Calculated properties

| crystal | case | method | remark | result |
|---|---|---|---|---|
| α-cristobalite SiO2(101) with 4.9 NH2 per nm² | etch step (*O)3Si(NH2) + H2O(g) → (*O)2Si(NH2)(OH) + *OH (H2O breaking the Si-O back bond), A_cell = 1.63 nm² | transition-state theory on HSE06-D3(BJ)//r2SCAN+rVV10 with a ωB97M-V cluster correction | r2SCAN+rVV10 missed its lab check on barriers; the surface is metastable, as it has a lower form | log10 of the rate of crossing the barrier in s⁻¹ (from the gas at 1 Torr, per free site, 25 °C) -19.7; log10 of the rate of crossing the barrier in s⁻¹ (from the gas at 1 Torr, per free site, 250 °C) -10.5; log10 of the rate of crossing the barrier in s⁻¹ (from the gas at 1 Torr, per free site, 600 °C) -5.5; log10 of the rate constant of crossing the barrier in s⁻¹ (from the adsorbed state, 25 °C) -16.9; log10 of the rate constant of crossing the barrier in s⁻¹ (from the adsorbed state, 250 °C) -4.7; log10 of the rate constant of crossing the barrier in s⁻¹ (from the adsorbed state, 600 °C) 1.7 |
| Si0.5Ge0.5(100)-(2×1):Cl (one Cl per dimer atom) | etch step (*Ge)2GeCl2 + HCl(g) → (*Ge)GeCl3 + *GeH (HCl breaking the Ge-Ge back bond; once the site has reacted with 1 HCl), target Ge starting with two Ge–Cl bonds (2.17, 2.18 Å) and two Ge–Ge bonds (2.45, 2.46 Å), 2.46 Å bond severed, in-plane cell area 1.22 nm² | transition-state theory on rev-vdW-DF2//r2SCAN+rVV10 | r2SCAN+rVV10 missed its lab check on barriers; includes the strain of a crowded layer; one random arrangement of the alloy | log10 of the rate of crossing the barrier in s⁻¹ (from the gas at 1 Torr, per free site, 25 °C) -17.6; log10 of the rate of crossing the barrier in s⁻¹ (from the gas at 1 Torr, per free site, 250 °C) -8.9; log10 of the rate of crossing the barrier in s⁻¹ (from the gas at 1 Torr, per free site, 600 °C) -4.1; log10 of the rate constant of crossing the barrier in s⁻¹ (from the adsorbed state, 25 °C) -11.7; log10 of the rate constant of crossing the barrier in s⁻¹ (from the adsorbed state, 250 °C) -2.0 |
| H-terminated Ge(111) (one H per surface Ge atom) | etch step (*Ge)GeH3 + HCl(g) → *GeH + GeH3Cl(g) (HCl breaking the last Ge-Ge back bond), A_cell = 1.25 nm² | transition-state theory on HSE06-D3(BJ)//r2SCAN+rVV10 with a CCSD(T) cluster correction | r2SCAN+rVV10 missed its lab check on barriers | log10 of the rate of crossing the barrier in s⁻¹ (from the gas at 1 Torr, per free site, 25 °C) -26.0; log10 of the rate of crossing the barrier in s⁻¹ (from the gas at 1 Torr, per free site, 250 °C) -13.9; log10 of the rate of crossing the barrier in s⁻¹ (from the gas at 1 Torr, per free site, 600 °C) -7.3; log10 of the rate constant of crossing the barrier in s⁻¹ (from the adsorbed state, 25 °C) -20.4; log10 of the rate constant of crossing the barrier in s⁻¹ (from the adsorbed state, 250 °C) -7.6 |
| uncovered InP(110) surface | reaction H2 → H* + H* (dissociative adsorption), in-plane supercell area 1.47 nm² | transition-state theory on r2SCAN+rVV10 | this method missed its lab check on barriers | log10 of the rate of crossing the barrier in s⁻¹ (from the gas at 1 Torr, per free site, 100 °C) -13.9; log10 of the rate of crossing the barrier in s⁻¹ (from the gas at 1 Torr, per free site, 200 °C) -10.1; log10 of the rate of crossing the barrier in s⁻¹ (from the gas at 1 Torr, per free site, 300 °C) -7.6; log10 of the rate of crossing the barrier in s⁻¹ (from the gas at 1 Torr, per free site, 400 °C) -5.9 |
| hydroxylated monoclinic HfO2(001), with 7.6 bridging OH per nm² | reaction O-AlMe(OiPr)* + H2O → O-Al(OH)(OiPr)* + CH4 (co-reactant's ligand exchange; following O-H* + AlMe2(OiPr) → O-AlMe(OiPr)* + CH4; the grafted Al is bonded to two O and one OH of the surface), 1.06 nm² cell | transition-state theory on RPBE//r2SCAN+rVV10 | r2SCAN+rVV10 missed its lab check on barriers; the barrier may be largely the molecule's release from another site | log10 of the rate of crossing the barrier in s⁻¹ (from the gas at 1 Torr, per free site, 200 °C) -5.9; log10 of the rate of crossing the barrier in s⁻¹ (from the gas at 1 Torr, per free site, 300 °C) -4.4; log10 of the rate of crossing the barrier in s⁻¹ (from the gas at 1 Torr, per free site, 400 °C) -3.4; log10 of the rate constant of crossing the barrier in s⁻¹ (from the adsorbed state, 100 °C) -0.4; log10 of the rate constant of crossing the barrier in s⁻¹ (from the adsorbed state, 200 °C) 2.6; log10 of the rate constant of crossing the barrier in s⁻¹ (from the adsorbed state, 300 °C) 4.5 |
| (0001) face of beta-Si3N4 carrying 6.0 NH2 and 6.0 NH groups per square nanometer | etch step (*N)SiF3 + CHF3(g) → *N(CHF2) + SiF4(g) (CHF3 breaking the last Si-N back bond; once the site has reacted with 2 HF), A_cell = 1.50 nm² | transition-state theory on rev-vdW-DF2//r2SCAN+rVV10 | r2SCAN+rVV10 missed its lab check on barriers | log10 of the rate of crossing the barrier in s⁻¹ (from the gas at 1 Torr, per free site, 25 °C) -45.6; log10 of the rate of crossing the barrier in s⁻¹ (from the gas at 1 Torr, per free site, 250 °C) -25.8; log10 of the rate of crossing the barrier in s⁻¹ (from the gas at 1 Torr, per free site, 600 °C) -15.0; log10 of the rate constant of crossing the barrier in s⁻¹ (from the adsorbed state, 25 °C) -40.1; log10 of the rate constant of crossing the barrier in s⁻¹ (from the adsorbed state, 250 °C) -18.3; log10 of the rate constant of crossing the barrier in s⁻¹ (from the adsorbed state, 600 °C) -6.6 |
| adsorbate-free Cu(110) | etch step CHF3(g) → CHF2 (on 2 Cu) + F (on 2 Cu) (CHF3 breaking its C-F bond), 1.08 nm² slab cell | transition-state theory on RPBE//r2SCAN+rVV10 | not checked against measurements | log10 of the rate of crossing the barrier in s⁻¹ (from the gas at 1 Torr, per free site, 25 °C) -25.4; log10 of the rate of crossing the barrier in s⁻¹ (from the gas at 1 Torr, per free site, 250 °C) -12.9; log10 of the rate of crossing the barrier in s⁻¹ (from the gas at 1 Torr, per free site, 600 °C) -6.0 |
| amorphous form of AlF3 | ligand transfer F* + BCl3 → Cl* + BFCl2, which hands Cl to a top Al atom (originally bonded to 5 F), 1.39 nm² slab cell | transition-state theory on ωB97M-V//r2SCAN+rVV10 | r2SCAN+rVV10 missed its lab check on barriers; one site of one small amorphous model; the barrier may be largely the molecule's release from another site | log10 of the rate of crossing the barrier in s⁻¹ (from the gas at 1 Torr, per free site, 150 °C) 2.3; log10 of the rate of crossing the barrier in s⁻¹ (from the gas at 1 Torr, per free site, 250 °C) 2.0; log10 of the rate of crossing the barrier in s⁻¹ (from the gas at 1 Torr, per free site, 350 °C) 1.9; log10 of the rate constant of crossing the barrier in s⁻¹ (from the adsorbed state, 150 °C) 5.7; log10 of the rate constant of crossing the barrier in s⁻¹ (from the adsorbed state, 250 °C) 6.9; log10 of the rate constant of crossing the barrier in s⁻¹ (from the adsorbed state, 350 °C) 7.7 |
| clean (001) surface of anatase TiO2 | etch step *TiF3 + HF(g) → *TiF3-F + H (on 1 OH) (HF splitting its H-F bond; once the site has reacted with 3 HF), 1.28 nm² slab cell | transition-state theory on HSE06-D3(BJ)//r2SCAN+rVV10 | not checked against measurements; the surface is metastable, as it has a lower form | log10 of the rate of crossing the barrier in s⁻¹ (from the gas at 1 Torr, per free site, 600 °C) 4.0; log10 of the rate constant of crossing the barrier in s⁻¹ (from the adsorbed state, 25 °C) 8.3; log10 of the rate constant of crossing the barrier in s⁻¹ (from the adsorbed state, 250 °C) 10.1; log10 of the rate constant of crossing the barrier in s⁻¹ (from the adsorbed state, 600 °C) 11.1 |
| H-covered Si(111) | reaction GeH3SiH3(g) + H* → GeH3* + SiH4(g) (exchange with a surface group; the molecule's Ge atom gives one of its own H atoms to the leaving group, and takes the surface's) at a surface Si atom, 1.15 nm² cell | transition-state theory on RPBE//r2SCAN+rVV10 | not checked against measurements | log10 of the rate of crossing the barrier in s⁻¹ (from the gas at 1 Torr, per free site, 400 °C) -9.7; log10 of the rate of crossing the barrier in s⁻¹ (from the gas at 1 Torr, per free site, 600 °C) -6.7; log10 of the rate of crossing the barrier in s⁻¹ (from the gas at 1 Torr, per free site, 800 °C) -4.8; log10 of the rate of crossing the barrier in s⁻¹ (from the gas at 1 Torr, per free site, 1000 °C) -3.5 |
| amorphous Si2N2O surface with 1.7 NH2/nm², 3.4 OH/nm² and 3.4 NH/nm² | etch step (*O)Si(OH)3 + H2O(g) → *OH + Si(OH)4(g) (H2O breaking the last Si-O back bond; once the site has reacted with 2 H2O), reaction site: Si, initial bonds to O: 1.62, 1.63, 1.63 and 1.68 Å, bond broken: 1.68 Å, cell area: 1.18 nm² | transition-state theory on rev-vdW-DF2//r2SCAN+rVV10 | r2SCAN+rVV10 missed its lab check on barriers; a higher saddle may lie on the way; its edge-sharing tetrahedra may be unusually reactive; one patch of a glass that a learned potential made; one site of one small amorphous model; the surface is metastable, as it has a lower form | log10 of the rate of crossing the barrier in s⁻¹ (from the gas at 1 Torr, per free site, 25 °C) -8.3; log10 of the rate of crossing the barrier in s⁻¹ (from the gas at 1 Torr, per free site, 250 °C) -3.9; log10 of the rate of crossing the barrier in s⁻¹ (from the gas at 1 Torr, per free site, 600 °C) -1.5; log10 of the rate constant of crossing the barrier in s⁻¹ (from the adsorbed state, 25 °C) -6.5; log10 of the rate constant of crossing the barrier in s⁻¹ (from the adsorbed state, 250 °C) 1.6; log10 of the rate constant of crossing the barrier in s⁻¹ (from the adsorbed state, 600 °C) 5.9 |
| InN (000-1) face covered with adsorbed hydrogen | reaction In(CH3)3(g) + H* → In(CH3)2* + CH4(g) (exchange with a surface group; the molecule's C atom bonds to the surface group's H atom, and the rest of the molecule stays on the surface) at a surface N atom, three out of four top-layer atoms carry H, 1.30 nm² simulation cell | transition-state theory on HSE06-D3(BJ)//r2SCAN+rVV10 | not checked against measurements | log10 of the rate of crossing the barrier in s⁻¹ (from the gas at 1 Torr, per free site, 550 °C) 3.4; log10 of the rate of crossing the barrier in s⁻¹ (from the gas at 1 Torr, per free site, 700 °C) 3.0; log10 of the rate constant of crossing the barrier in s⁻¹ (from the adsorbed state, 400 °C) 3.1; log10 of the rate constant of crossing the barrier in s⁻¹ (from the adsorbed state, 550 °C) 5.1; log10 of the rate constant of crossing the barrier in s⁻¹ (from the adsorbed state, 700 °C) 6.5 |
| hydroxylated α-Al2O3(0001), with 15.3 bridging OH per nm² | reaction O-AlMe(OiPr)* + H2O2 → O-Al(OMe)(OiPr)* + H2O (oxidant's insertion; following O-H* + AlMe2(OiPr) → O-AlMe(OiPr)* + CH4; the grafted Al is bonded to one O and one OH of the surface), 1.37 nm² cell | transition-state theory on r2SCAN+rVV10 | not checked against measurements | log10 of the rate of crossing the barrier in s⁻¹ (from the gas at 1 Torr, per free site, 400 °C) 4.5; log10 of the rate constant of crossing the barrier in s⁻¹ (from the adsorbed state, 100 °C) 6.0; log10 of the rate constant of crossing the barrier in s⁻¹ (from the adsorbed state, 200 °C) 7.4; log10 of the rate constant of crossing the barrier in s⁻¹ (from the adsorbed state, 300 °C) 8.3; log10 of the rate constant of crossing the barrier in s⁻¹ (from the adsorbed state, 400 °C) 9.0 |
| F-terminated β-Ga2O3(010) (11.6 F/nm²) | ligand transfer F* + SiH2Cl2 → Cl* + SiH2FCl, which hands Cl to a top Ga atom (originally bonded to 3 F and 2 O), 1.37 nm² slab cell | transition-state theory on RPBE//r2SCAN+rVV10 | r2SCAN+rVV10 missed its lab check on barriers; a lower path may exist; the surface is metastable, as it has a lower form | log10 of the rate of crossing the barrier in s⁻¹ (from the gas at 1 Torr, per free site, 250 °C) -6.2; log10 of the rate of crossing the barrier in s⁻¹ (from the gas at 1 Torr, per free site, 350 °C) -5.2 |
| TiN(111), with a full layer of NH in the places of the next N | reaction N-H* + WF6 → N-WF5* + HF (first ligand exchange), in-plane supercell area 0.93 nm² | transition-state theory on rev-vdW-DF2//r2SCAN+rVV10 | r2SCAN+rVV10 missed its lab check on barriers; a higher saddle may lie on the way; a lower path may exist; the products lie above the transition state | log10 of the rate of crossing the barrier in s⁻¹ (from the gas at 1 Torr, per free site, 200 °C) -6.2; log10 of the rate of crossing the barrier in s⁻¹ (from the gas at 1 Torr, per free site, 300 °C) -4.9; log10 of the rate of crossing the barrier in s⁻¹ (from the gas at 1 Torr, per free site, 400 °C) -4.0; log10 of the rate constant of crossing the barrier in s⁻¹ (from the adsorbed state, 100 °C) -10.5; log10 of the rate constant of crossing the barrier in s⁻¹ (from the adsorbed state, 200 °C) -6.0; log10 of the rate constant of crossing the barrier in s⁻¹ (from the adsorbed state, 300 °C) -3.0 |
| mono-F-terminated diamond(100)-(2×1) with one F per dimer atom | etch step (*C)2(*CF)CF + HF(g) → (*C)2CF2 + *CHF (HF breaking the C-C dimer bond), A_cell = 1.01 nm² | transition-state theory on RPBE//r2SCAN+rVV10 | r2SCAN+rVV10 missed its lab check on barriers | log10 of the rate of crossing the barrier in s⁻¹ (from the gas at 1 Torr, per free site, 25 °C) -113.4; log10 of the rate of crossing the barrier in s⁻¹ (from the gas at 1 Torr, per free site, 250 °C) -63.7; log10 of the rate of crossing the barrier in s⁻¹ (from the gas at 1 Torr, per free site, 600 °C) -37.2 |
| Ge(001)-(2×1)-Cl surface | reaction Ge2H6(g) + Cl* → GeH3* + GeH3Cl(g) (exchange with a surface group; the two bonds swap partners) at a surface Sn atom next to Ge, in-plane supercell area 2.56 nm² | transition-state theory on ωB97M-V//r2SCAN+rVV10 with a CCSD(T) cluster correction | not checked against measurements; other bonds change too | log10 of the rate of crossing the barrier in s⁻¹ (from the gas at 1 Torr, per free site, 300 °C) -10.1; log10 of the rate of crossing the barrier in s⁻¹ (from the gas at 1 Torr, per free site, 400 °C) -8.2; log10 of the rate of crossing the barrier in s⁻¹ (from the gas at 1 Torr, per free site, 500 °C) -6.7; log10 of the rate constant of crossing the barrier in s⁻¹ (from the adsorbed state, 300 °C) -1.7; log10 of the rate constant of crossing the barrier in s⁻¹ (from the adsorbed state, 400 °C) 0.6; log10 of the rate constant of crossing the barrier in s⁻¹ (from the adsorbed state, 500 °C) 2.4 |
| unpassivated GaAs(110) surface | etch step CHF3(g) → CHF2 (on 1 As) + F (on 1 Ga) (CHF3 breaking its C-F bond), A_cell = 1.35 nm² | transition-state theory on RPBE//r2SCAN+rVV10 | not checked against measurements | log10 of the rate of crossing the barrier in s⁻¹ (from the gas at 1 Torr, per free site, 25 °C) -27.5; log10 of the rate of crossing the barrier in s⁻¹ (from the gas at 1 Torr, per free site, 250 °C) -14.9; log10 of the rate of crossing the barrier in s⁻¹ (from the gas at 1 Torr, per free site, 600 °C) -8.0 |
| hydroxylated monoclinic ZrO2(-111), with 2.3 terminal OH, 2.3 bridging OH and 2.3 H2O per nm² | reaction O-H* + InMe3 → O-InMe2* + CH4 (first ligand exchange), 1.33 nm² cell | transition-state theory on ωB97M-V//r2SCAN+rVV10 | r2SCAN+rVV10 missed its lab check on barriers | log10 of the rate of crossing the barrier in s⁻¹ (from the gas at 1 Torr, per free site, 200 °C) 3.5; log10 of the rate of crossing the barrier in s⁻¹ (from the gas at 1 Torr, per free site, 300 °C) 2.8; log10 of the rate of crossing the barrier in s⁻¹ (from the gas at 1 Torr, per free site, 400 °C) 2.3 |
| CaF2(111) | ligand transfer F* + Hacac → acac* + HF, which hands acac to a top Ca atom (originally bonded to 7 F), 1.52 nm² cell | transition-state theory on ωB97M-V//r2SCAN+rVV10 | r2SCAN+rVV10 missed its lab check on barriers; a lower path may exist; the products lie above the transition state | log10 of the rate of crossing the barrier in s⁻¹ (from the gas at 1 Torr, per free site, 150 °C) 0.1; log10 of the rate of crossing the barrier in s⁻¹ (from the gas at 1 Torr, per free site, 250 °C) 0.0; log10 of the rate of crossing the barrier in s⁻¹ (from the gas at 1 Torr, per free site, 350 °C) -0.1; log10 of the rate constant of crossing the barrier in s⁻¹ (from the adsorbed state, 150 °C) 3.4; log10 of the rate constant of crossing the barrier in s⁻¹ (from the adsorbed state, 250 °C) 5.1; log10 of the rate constant of crossing the barrier in s⁻¹ (from the adsorbed state, 350 °C) 6.3 |
| bare Al(111) | reaction SiHMe3 → SiMe3* + H* (dissociative adsorption), 1.10 nm² cell | transition-state theory on RPBE//r2SCAN+rVV10 | r2SCAN+rVV10 missed its lab check on barriers | log10 of the rate of crossing the barrier in s⁻¹ (from the gas at 1 Torr, per free site, 100 °C) -14.1; log10 of the rate of crossing the barrier in s⁻¹ (from the gas at 1 Torr, per free site, 200 °C) -10.8; log10 of the rate of crossing the barrier in s⁻¹ (from the gas at 1 Torr, per free site, 300 °C) -8.6; log10 of the rate of crossing the barrier in s⁻¹ (from the gas at 1 Torr, per free site, 400 °C) -7.1 |
| monolayer MoS2, with one top S in 16 missing | reaction TiCl4 → TiCl3* + Cl* (dissociative adsorption), 1.40 nm² cell | transition-state theory on r2SCAN+rVV10 | this method missed its lab check on barriers; a spin crossing wasn't calculated; the saddle may be that of another motion | log10 of the rate of crossing the barrier in s⁻¹ (from the gas at 1 Torr, per free site, 100 °C) -5.4; log10 of the rate of crossing the barrier in s⁻¹ (from the gas at 1 Torr, per free site, 200 °C) -4.1; log10 of the rate of crossing the barrier in s⁻¹ (from the gas at 1 Torr, per free site, 300 °C) -3.3; log10 of the rate of crossing the barrier in s⁻¹ (from the gas at 1 Torr, per free site, 400 °C) -2.6; log10 of the rate constant of crossing the barrier in s⁻¹ (from the adsorbed state, 100 °C) -0.1; log10 of the rate constant of crossing the barrier in s⁻¹ (from the adsorbed state, 200 °C) 2.4 |
| hydroxylated (0001) surface of hexagonal La2O3 with 10.0 OH groups per nm² | reaction O-AlMe2* + H2O → O-AlMe(OH)* + CH4 (co-reactant's ligand exchange; following O-H* + AlMe3 → O-AlMe2* + CH4; the grafted Al is bonded to one O and one OH of the surface), in-plane supercell area 1.20 nm² | transition-state theory on r2SCAN+rVV10 | this method missed its lab check on barriers; a higher saddle may lie on the way; the barrier may be largely the molecule's release from another site | log10 of the rate of crossing the barrier in s⁻¹ (from the gas at 1 Torr, per free site, 200 °C) 1.2; log10 of the rate of crossing the barrier in s⁻¹ (from the gas at 1 Torr, per free site, 300 °C) 1.3; log10 of the rate of crossing the barrier in s⁻¹ (from the gas at 1 Torr, per free site, 400 °C) 1.4; log10 of the rate constant of crossing the barrier in s⁻¹ (from the adsorbed state, 100 °C) -1.3; log10 of the rate constant of crossing the barrier in s⁻¹ (from the adsorbed state, 200 °C) 1.7; log10 of the rate constant of crossing the barrier in s⁻¹ (from the adsorbed state, 300 °C) 3.7 |
| ZrF4 (β polymorph), (100) surface | ligand transfer F* + TiCl4 → Cl* + TiFCl3, which hands Cl to a top Zr atom (originally bonded to 6 F; already with 1 Cl in place of as many F), 1.54 nm² slab cell | transition-state theory on r2SCAN+rVV10 | this method missed its lab check on barriers; a higher saddle may lie on the way; a lower path may exist; the products lie above the transition state | log10 of the rate of crossing the barrier in s⁻¹ (from the gas at 1 Torr, per free site, 150 °C) -1.4; log10 of the rate of crossing the barrier in s⁻¹ (from the gas at 1 Torr, per free site, 250 °C) -1.0; log10 of the rate of crossing the barrier in s⁻¹ (from the gas at 1 Torr, per free site, 350 °C) -0.7; log10 of the rate constant of crossing the barrier in s⁻¹ (from the adsorbed state, 150 °C) 2.4; log10 of the rate constant of crossing the barrier in s⁻¹ (from the adsorbed state, 250 °C) 4.4; log10 of the rate constant of crossing the barrier in s⁻¹ (from the adsorbed state, 350 °C) 5.7 |
| adsorbate-free Au(111) | etch step HCl(g) → Cl (on 3 Au) + H (on 1 Au) (HCl breaking its H-Cl bond), 1.16 nm² slab cell | transition-state theory on rev-vdW-DF2//r2SCAN+rVV10 | not checked against measurements | log10 of the rate of crossing the barrier in s⁻¹ (from the gas at 1 Torr, per free site, 25 °C) -3.6; log10 of the rate of crossing the barrier in s⁻¹ (from the gas at 1 Torr, per free site, 250 °C) -0.6; log10 of the rate of crossing the barrier in s⁻¹ (from the gas at 1 Torr, per free site, 600 °C) 1.1; log10 of the rate constant of crossing the barrier in s⁻¹ (from the adsorbed state, 25 °C) 2.3; log10 of the rate constant of crossing the barrier in s⁻¹ (from the adsorbed state, 250 °C) 6.4 |
| clean (111) surface of Ir | reaction WF6 → WF5* + F* (dissociative adsorption), in-plane supercell area 1.02 nm² | transition-state theory on r2SCAN+rVV10 | this method missed its lab check on barriers; the saddle may be that of another motion | log10 of the rate of crossing the barrier in s⁻¹ (from the gas at 1 Torr, per free site, 100 °C) -0.5; log10 of the rate of crossing the barrier in s⁻¹ (from the gas at 1 Torr, per free site, 200 °C) -0.1; log10 of the rate of crossing the barrier in s⁻¹ (from the gas at 1 Torr, per free site, 300 °C) 0.1; log10 of the rate of crossing the barrier in s⁻¹ (from the gas at 1 Torr, per free site, 400 °C) 0.4; log10 of the rate constant of crossing the barrier in s⁻¹ (from the adsorbed state, 100 °C) 4.7; log10 of the rate constant of crossing the barrier in s⁻¹ (from the adsorbed state, 200 °C) 6.1 |
| bilayer-stepped 4H-SiC(000-1), otherwise H-saturated | reaction H(g) + F* → HF(g) (abstraction by a radical) at a surface Si atom at a step's edge, co-adsorbed H on an adjacent Si, slab supercell with 2.62 nm² surface area per side | transition-state theory on ωB97M-V//r2SCAN+rVV10 | r2SCAN+rVV10 missed its lab check on barriers | log10 of the rate of crossing the barrier in s⁻¹ (from the gas at 1 Torr, per free site, 1100 °C) -0.6; log10 of the rate of crossing the barrier in s⁻¹ (from the gas at 1 Torr, per free site, 1350 °C) 0.5; log10 of the rate of crossing the barrier in s⁻¹ (from the gas at 1 Torr, per free site, 1600 °C) 1.3 |